Calculated properties

## FeIn2Zr6 (P-62m)
GGA-PBEsol results
calculated band gap: 0.00 eV

## BaF6Ti (R-3m)
r2SCAN+D3(BJ) results
lowest optical phonon at the zone centre (negative if imaginary): -44.66 cm⁻¹
mean electronic relative permittivity: 2.545
long-wavelength refractive index (mean over directions): 1.595
birefringence (extraordinary less ordinary index): 0.042